ZrTaNb4N6 [C2/m], -1% (100) biaxial strain by GGA-PBEsol → computed band gap 0.0 eV